Calculated properties

tantalum iridium boride TaIrB in Pnma, no. 62 / r²SCAN / mass per unit volume: 17.03 g cm⁻³ / energy relative to competing phases: 125 meV/atom / cohesive energy (E_coh): 7.74 eV per atom / electronic density of states at the Fermi level N(EF): 0.48 per eV per atom
platinum arsenide PtAs2 in Pa-3, no. 205 / r²SCAN / mass per unit volume: 10.56 g cm⁻³ / energy relative to competing phases: -327 meV/atom / cohesive energy (E_coh): 4.39 eV per atom [observed: density = 10.6 g/cm³ (sperrylite, natural mineral)]
Tm-Lu-Al compound TmLu3Al8 in Pmmm, no. 47 / r²SCAN / mass per unit volume: 6.43 g cm⁻³ / energy relative to competing phases: 41 meV/atom / electronic density of states at the Fermi level N(EF): 0.32 per eV per atom
rubidium indium antimonide Rb3InSb2 in Ibam, no. 72 / r2SCAN+rVV10 / mass per unit volume: 4.01 g cm⁻³ / energy relative to competing phases: -3 meV/atom / cohesive energy (E_coh): 2.35 eV per atom
HfSiTe4 in Cmc21, no. 36 / vdW-DF-cx / mass per unit volume: 7.13 g cm⁻³ / energy relative to competing phases: -8 meV/atom
Zr5Cd2B8Bi in P3m1, no. 156 / r²SCAN / mass per unit volume: 7.33 g cm⁻³ / cohesive energy (E_coh): 5.95 eV per atom / electronic density of states at the Fermi level N(EF): 0.251 per eV per atom
ZrPtSi in F-43m / r²SCAN / mass per unit volume: 9.18 g cm⁻³ / energy relative to competing phases: 92 meV/atom / cohesive energy (E_coh): 6.48 eV per atom
Ti-Co-Ga compound TiCoGa5 in P4/mmm, no. 123 / BEEF-vdW / mass per unit volume: 6.87 g cm⁻³ / electronic density of states at the Fermi level N(EF): 0.44 per eV per atom
scandium zirconium oxide ScZr2O2 in P-3m1, no. 164 / r²SCAN / mass per unit volume: 6.16 g cm⁻³ / energy relative to competing phases: 144 meV/atom / cohesive energy (E_coh): 6.61 eV per atom / electronic density of states at the Fermi level N(EF): 0.66 per eV per atom
K-Pt compound KPt4 in R-3m, no. 166 / r²SCAN / mass per unit volume: 14.49 g cm⁻³ / cohesive energy (E_coh): 4.86 eV per atom / electronic density of states at the Fermi level N(EF): 0.65 per eV per atom
strontium lanthanum gallium oxide SrLa2Ga2O7 in Ama2, no. 40 / r²SCAN / mass per unit volume: 6.72 g cm⁻³ / energy relative to competing phases: 17 meV/atom / cohesive energy (E_coh): 5.91 eV per atom
CaLa8Ru27Si17C in Cm, no. 8 / r²SCAN / mass per unit volume: 8.18 g cm⁻³ / energy relative to competing phases: 119 meV/atom / cohesive energy (E_coh): 6.00 eV per atom / electronic density of states at the Fermi level N(EF): 0.35 per eV per atom